Relaxed structures from a DFT study of CH3CH2OH adsorbed on Ru(0001) precovered with 9.8 CO per nm²

They can include metastable forms and reference structures, such as a clean host or a free molecule. Learned potentials proposed many of the starting structures, and made any amorphous part.

A slab (C12H6O11Ru64), relaxed in rev-vdW-DF2 with the first 32 atoms held:
93
Lattice="10.8425 0 0 -5.4212 9.3898 0 0 0 25" pbc="T T F"
Ru 0 1.565 6
Ru 2.711 1.565 6
Ru 5.421 1.565 6
Ru 8.132 1.565 6
Ru -1.355 3.912 6
Ru 1.355 3.912 6
Ru 4.066 3.912 6
Ru 6.777 3.912 6
Ru -2.711 6.26 6
Ru 0 6.26 6
Ru 2.711 6.26 6
Ru 5.421 6.26 6
Ru -4.066 8.607 6
Ru -1.355 8.607 6
Ru 1.355 8.607 6
Ru 4.066 8.607 6
Ru 1.355 0.783 8.138
Ru 4.066 0.783 8.138
Ru 6.777 0.783 8.138
Ru 9.487 0.783 8.138
Ru 0 3.13 8.138
Ru 2.711 3.13 8.138
Ru 5.421 3.13 8.138
Ru 8.132 3.13 8.138
Ru -1.355 5.477 8.138
Ru 1.355 5.477 8.138
Ru 4.066 5.477 8.138
Ru 6.777 5.477 8.138
Ru -2.711 7.825 8.138
Ru 0 7.825 8.138
Ru 2.711 7.825 8.138
Ru 5.421 7.825 8.138
Ru 2.705 1.563 10.24
Ru -1.351 3.91 10.239
Ru 1.364 3.898 10.234
Ru 4.078 3.908 10.246
Ru -0.01 6.265 10.239
Ru 2.733 6.261 10.235
Ru 5.418 6.263 10.241
Ru -4.055 8.602 10.231
Ru -1.348 8.595 10.249
Ru 1.359 8.605 10.244
Ru 0.004 1.558 10.282
Ru 5.443 1.569 10.254
Ru 8.143 1.556 10.292
Ru 6.785 3.891 10.253
Ru -2.697 6.258 10.254
Ru 4.073 8.61 10.282
Ru 1.359 5.48 12.333
Ru 1.374 0.809 12.385
Ru 4.093 0.792 12.364
Ru 6.782 0.818 12.367
Ru 9.477 0.796 12.395
Ru 0.031 3.123 12.424
Ru 2.707 3.114 12.402
Ru 5.452 3.111 12.359
Ru 8.103 3.103 12.361
Ru 6.771 5.441 12.367
Ru -1.343 5.502 12.412
Ru 4.076 5.484 12.398
Ru -2.689 7.812 12.442
Ru -0.016 7.802 12.384
Ru 2.732 7.805 12.435
Ru 5.403 7.795 12.398
C -1.271 3.913 13.827
C 3.992 3.935 13.835
C 1.384 8.527 13.815
C -4.05 8.579 13.826
C 1.283 2.401 13.929
C 4.022 7.22 13.949
C -1.535 7.044 13.965
C 4.104 0.818 14.279
C 6.737 5.398 14.282
C 1.339 5.5 14.256
O 9.685 0.802 14.617
H 10.47 0.287 14.912
O -1.474 3.887 14.997
O 4.14 3.877 15.01
O 1.22 8.635 14.988
O -4.16 8.682 15.017
O 1.366 2.368 15.106
O -1.424 7.022 15.136
O 4.064 7.145 15.127
O 4.093 0.829 15.427
O 6.719 5.393 15.431
O 1.329 5.507 15.404
H 8.104 1.769 15.514
C 8.849 1.018 15.808
H 8.337 0.075 16.034
H -0.642 2.417 16.785
C 9.7 1.462 16.976
H -0.386 0.701 17.22
H 9.046 1.573 17.854

A slab (C12H6O11Ru64), relaxed in rev-vdW-DF2 with the first 32 atoms held:
93
Lattice="10.8425 0 0 -5.4212 9.3898 0 0 0 25" pbc="T T F"
Ru 0 1.565 6
Ru 2.711 1.565 6
Ru 5.421 1.565 6
Ru 8.132 1.565 6
Ru -1.355 3.912 6
Ru 1.355 3.912 6
Ru 4.066 3.912 6
Ru 6.777 3.912 6
Ru -2.711 6.26 6
Ru 0 6.26 6
Ru 2.711 6.26 6
Ru 5.421 6.26 6
Ru -4.066 8.607 6
Ru -1.355 8.607 6
Ru 1.355 8.607 6
Ru 4.066 8.607 6
Ru 1.355 0.783 8.138
Ru 4.066 0.783 8.138
Ru 6.777 0.783 8.138
Ru 9.487 0.783 8.138
Ru 0 3.13 8.138
Ru 2.711 3.13 8.138
Ru 5.421 3.13 8.138
Ru 8.132 3.13 8.138
Ru -1.355 5.477 8.138
Ru 1.355 5.477 8.138
Ru 4.066 5.477 8.138
Ru 6.777 5.477 8.138
Ru -2.711 7.825 8.138
Ru 0 7.825 8.138
Ru 2.711 7.825 8.138
Ru 5.421 7.825 8.138
Ru 8.14 1.563 10.241
Ru 6.775 3.916 10.213
Ru 2.694 6.26 10.25
Ru 5.429 6.263 10.237
Ru -4.066 8.596 10.24
Ru -1.358 8.609 10.225
Ru 1.363 8.59 10.246
Ru 4.084 8.596 10.221
Ru -0.006 1.574 10.25
Ru 2.736 1.567 10.26
Ru 5.409 1.561 10.256
Ru -1.352 3.905 10.287
Ru 1.363 3.908 10.254
Ru 4.068 3.894 10.254
Ru -2.692 6.252 10.283
Ru 0.008 6.255 10.284
Ru 0.009 3.127 12.347
Ru 1.357 5.464 12.345
Ru 1.362 0.804 12.374
Ru 4.059 0.807 12.401
Ru 6.768 0.779 12.352
Ru 9.493 0.802 12.402
Ru 2.71 3.118 12.354
Ru 5.405 3.122 12.439
Ru 8.147 3.101 12.384
Ru -1.315 5.438 12.4
Ru 4.039 5.473 12.372
Ru 6.765 5.508 12.392
Ru -2.735 7.819 12.422
Ru 0.019 7.807 12.44
Ru 2.704 7.808 12.398
Ru 5.431 7.811 12.386
C 6.756 3.939 13.831
C 9.3 2.263 13.901
C 4.169 2.427 13.919
C -3.918 6.983 13.933
C 1.362 7.37 13.939
C -1.359 8.421 13.89
C 4.096 8.637 13.857
C 1.368 0.868 14.284
C 6.71 0.861 14.273
C 3.999 5.496 14.283
O -1.464 5.256 14.621
H 1.108 4.654 14.931
H -2.316 4.838 14.87
O 6.868 3.988 15.026
O 4.124 8.615 15.04
O 9.424 2.314 15.075
O 3.98 2.429 15.084
O -4 6.998 15.11
O 1.462 7.289 15.111
O -1.377 8.57 15.066
O 1.365 0.896 15.433
O 6.683 0.909 15.42
O 3.988 5.509 15.432
C 0.562 4.573 15.891
C -0.688 5.424 15.864
H -0.464 6.49 15.953
H 0.347 3.514 16.07
H 1.242 4.941 16.673
H -1.377 5.147 16.676

A slab (C12H6O11Ru64), relaxed in rev-vdW-DF2 with the first 32 atoms held:
93
Lattice="10.8425 0 0 -5.4212 9.3898 0 0 0 25" pbc="T T F"
Ru 0 1.565 6
Ru 2.711 1.565 6
Ru 5.421 1.565 6
Ru 8.132 1.565 6
Ru -1.355 3.912 6
Ru 1.355 3.912 6
Ru 4.066 3.912 6
Ru 6.777 3.912 6
Ru -2.711 6.26 6
Ru 0 6.26 6
Ru 2.711 6.26 6
Ru 5.421 6.26 6
Ru -4.066 8.607 6
Ru -1.355 8.607 6
Ru 1.355 8.607 6
Ru 4.066 8.607 6
Ru 1.355 0.783 8.138
Ru 4.066 0.783 8.138
Ru 6.777 0.783 8.138
Ru 9.487 0.783 8.138
Ru 0 3.13 8.138
Ru 2.711 3.13 8.138
Ru 5.421 3.13 8.138
Ru 8.132 3.13 8.138
Ru -1.355 5.477 8.138
Ru 1.355 5.477 8.138
Ru 4.066 5.477 8.138
Ru 6.777 5.477 8.138
Ru -2.711 7.825 8.138
Ru 0 7.825 8.138
Ru 2.711 7.825 8.138
Ru 5.421 7.825 8.138
Ru 0.017 1.563 10.244
Ru 2.701 1.565 10.247
Ru -1.353 3.9 10.237
Ru 4.082 3.903 10.233
Ru -2.698 6.26 10.242
Ru 5.417 6.269 10.248
Ru -4.063 8.604 10.24
Ru -1.349 8.596 10.24
Ru 1.366 8.613 10.236
Ru 4.078 8.592 10.244
Ru 5.443 1.566 10.256
Ru 8.129 1.569 10.259
Ru 1.364 3.912 10.277
Ru 6.788 3.895 10.258
Ru 0.006 6.258 10.272
Ru 2.715 6.252 10.28
Ru 5.463 3.108 12.348
Ru 1.358 0.792 12.388
Ru 4.094 0.794 12.36
Ru 6.784 0.82 12.352
Ru 9.481 0.785 12.368
Ru 0.03 3.109 12.426
Ru 2.699 3.109 12.428
Ru 8.111 3.111 12.355
Ru -1.351 5.497 12.403
Ru 1.352 5.475 12.377
Ru 4.077 5.499 12.43
Ru 6.779 5.45 12.364
Ru -2.679 7.809 12.424
Ru -0.013 7.818 12.393
Ru 2.748 7.815 12.424
Ru 5.414 7.819 12.385
C 4.013 3.938 13.821
C -1.214 3.97 13.844
C 1.381 8.507 13.821
C 1.363 2.429 13.934
C -1.452 7.074 13.907
C -3.991 8.57 13.855
C 3.889 6.931 13.956
C 4.128 0.81 14.277
C 9.448 0.798 14.283
C 6.774 5.405 14.28
O 1.189 5.692 14.67
H 0.362 6.189 14.838
O 4.28 3.784 14.972
O -1.418 3.884 15.011
O -4.096 8.596 15.034
O 1.34 8.759 14.982
O 1.372 2.291 15.107
O -1.339 7.031 15.094
O 3.998 6.982 15.128
O 4.126 0.804 15.425
O 9.44 0.799 15.432
O 6.777 5.402 15.428
H 2.554 4.737 15.899
C 1.538 5.125 15.991
H 0.848 4.294 16.19
H 2.137 7.017 16.876
C 1.437 6.193 17.057
H 0.416 6.598 17.129
H 1.682 5.732 18.026

A slab (C12H6O11Ru64), relaxed in rev-vdW-DF2 with the first 32 atoms held:
93
Lattice="10.8425 0 0 -5.4212 9.3898 0 0 0 25" pbc="T T F"
Ru 0 1.565 6
Ru 2.711 1.565 6
Ru 5.421 1.565 6
Ru 8.132 1.565 6
Ru -1.355 3.912 6
Ru 1.355 3.912 6
Ru 4.066 3.912 6
Ru 6.777 3.912 6
Ru -2.711 6.26 6
Ru 0 6.26 6
Ru 2.711 6.26 6
Ru 5.421 6.26 6
Ru -4.066 8.607 6
Ru -1.355 8.607 6
Ru 1.355 8.607 6
Ru 4.066 8.607 6
Ru 1.355 0.783 8.138
Ru 4.066 0.783 8.138
Ru 6.777 0.783 8.138
Ru 9.487 0.783 8.138
Ru 0 3.13 8.138
Ru 2.711 3.13 8.138
Ru 5.421 3.13 8.138
Ru 8.132 3.13 8.138
Ru -1.355 5.477 8.138
Ru 1.355 5.477 8.138
Ru 4.066 5.477 8.138
Ru 6.777 5.477 8.138
Ru -2.711 7.825 8.138
Ru 0 7.825 8.138
Ru 2.711 7.825 8.138
Ru 5.421 7.825 8.138
Ru 1.358 3.894 10.229
Ru 4.075 3.922 10.229
Ru 6.786 3.889 10.231
Ru -2.694 6.255 10.241
Ru -0.01 6.263 10.241
Ru 2.732 6.262 10.247
Ru 5.416 6.264 10.247
Ru -4.066 8.593 10.221
Ru 1.365 8.596 10.227
Ru 0.002 1.562 10.27
Ru 2.717 1.565 10.252
Ru 5.438 1.569 10.262
Ru 8.142 1.564 10.271
Ru -1.347 3.91 10.281
Ru -1.342 8.596 10.259
Ru 4.073 8.609 10.289
Ru 4.069 0.771 12.284
Ru 1.351 5.47 12.348
Ru 1.379 0.812 12.392
Ru 9.492 0.796 12.392
Ru 0.015 3.128 12.389
Ru 2.691 3.112 12.408
Ru 5.433 3.117 12.422
Ru 8.129 3.122 12.376
Ru -1.346 5.481 12.388
Ru 4.076 5.487 12.382
Ru 6.779 5.454 12.355
Ru -2.685 7.821 12.443
Ru -0.033 7.798 12.393
Ru 2.727 7.806 12.42
Ru 5.405 7.795 12.396
Ru 6.766 0.793 12.452
C -1.333 3.861 13.821
C -3.998 8.604 13.838
C 1.614 2.186 13.949
C 4.014 3.873 13.864
C 4.023 7.223 13.936
C 1.404 8.616 13.869
C 6.144 1.97 14.006
C -1.46 7.315 13.983
C 6.755 5.416 14.271
C 1.324 5.467 14.266
O 9.763 0.808 14.612
H 10.552 0.28 14.87
O -1.385 3.912 15.007
O 4.011 3.988 15.041
O 1.289 8.509 15.043
O -4.135 8.65 15.027
O 1.557 2.239 15.124
O 4.068 7.141 15.112
O -1.375 7.196 15.148
O 6.055 1.988 15.179
O 6.742 5.405 15.419
O 1.31 5.461 15.413
H 8.31 1.84 15.646
C 8.991 1.012 15.852
H 8.41 0.102 16.043
H -0.368 2.259 16.837
C 9.923 1.325 17
H -0.202 0.508 17.171
H 9.316 1.43 17.911

A slab (C12H6O11Ru64), relaxed in rev-vdW-DF2 with the first 32 atoms held:
93
Lattice="10.8425 0 0 -5.4212 9.3898 0 0 0 25" pbc="T T F"
Ru 0 1.565 6
Ru 2.711 1.565 6
Ru 5.421 1.565 6
Ru 8.132 1.565 6
Ru -1.355 3.912 6
Ru 1.355 3.912 6
Ru 4.066 3.912 6
Ru 6.777 3.912 6
Ru -2.711 6.26 6
Ru 0 6.26 6
Ru 2.711 6.26 6
Ru 5.421 6.26 6
Ru -4.066 8.607 6
Ru -1.355 8.607 6
Ru 1.355 8.607 6
Ru 4.066 8.607 6
Ru 1.355 0.783 8.138
Ru 4.066 0.783 8.138
Ru 6.777 0.783 8.138
Ru 9.487 0.783 8.138
Ru 0 3.13 8.138
Ru 2.711 3.13 8.138
Ru 5.421 3.13 8.138
Ru 8.132 3.13 8.138
Ru -1.355 5.477 8.138
Ru 1.355 5.477 8.138
Ru 4.066 5.477 8.138
Ru 6.777 5.477 8.138
Ru -2.711 7.825 8.138
Ru 0 7.825 8.138
Ru 2.711 7.825 8.138
Ru 5.421 7.825 8.138
Ru 0.017 1.549 10.249
Ru 2.711 1.558 10.239
Ru -1.365 3.91 10.25
Ru 1.371 3.919 10.241
Ru -2.709 6.245 10.248
Ru 2.717 6.241 10.231
Ru 0.005 6.253 10.245
Ru -4.068 8.623 10.25
Ru -1.337 8.61 10.244
Ru 1.344 8.618 10.233
Ru 4.086 8.613 10.241
Ru 5.428 1.557 10.26
Ru 8.144 1.573 10.273
Ru 4.064 3.911 10.261
Ru 6.789 3.913 10.288
Ru 5.439 6.257 10.267
Ru 5.43 3.13 12.306
Ru -1.346 5.483 12.307
Ru 2.704 7.821 12.319
Ru 1.344 0.777 12.398
Ru 4.103 0.772 12.433
Ru 6.763 0.774 12.414
Ru 9.526 0.763 12.417
Ru -0.003 3.134 12.361
Ru 2.712 3.162 12.427
Ru 8.117 3.167 12.404
Ru 6.8 5.447 12.393
Ru 1.378 5.468 12.417
Ru 4.043 5.467 12.415
Ru -2.711 7.813 12.361
Ru 0.008 7.853 12.427
Ru 5.425 7.862 12.422
C 0.02 6.265 13.807
C 8.157 1.364 13.852
C 2.891 1.654 13.887
C 2.746 4.637 13.948
C 5.24 6.365 13.855
C 5.36 9.34 13.95
C -0.097 9.372 13.952
C 2.629 7.781 14.243
C -0.035 3.107 14.266
C -2.765 7.765 14.265
H 5.293 3.721 14.483
O 7.733 4.406 14.479
H -2.279 4.86 14.748
O 8.171 1.472 15.035
O -0.243 6.106 14.964
O 5.345 6.319 15.037
O 2.776 1.602 15.065
O 2.72 4.675 15.129
O -5.417 9.383 15.126
O -0.04 9.352 15.133
H 5.919 2.234 15.322
O -0.07 3.095 15.417
C 5.752 3.309 15.417
O -2.798 7.723 15.416
O 2.592 7.76 15.39
C 7.014 4.066 15.74
H 4.984 3.48 16.184
H 6.81 5.024 16.233
H 7.709 3.463 16.34
